monoclinic hafnium(IV) oxide in P2_1/c, pair made of a missing oxygen atom and a scandium dopant on a hafnium site (VO–ScHf), charge 0, spin 1/2, on the O site with 3 Hf at a mean 2.08 Å, about C1 symmetry, nucleus: O with 3 Hf at 2.10 to 2.26 Å and 1 Sc at 2.23 Å, 4.43 Å from the atom with the most spin by r2SCAN on HSE06 geometries (remark: in a test radical the isotropic part was over 25% off the all-electron value) -> isotropic ¹⁷O hyperfine coupling a -13.8 MHz, axial ¹⁷O hyperfine coupling b (A∥ = a + 2b) -4.05 MHz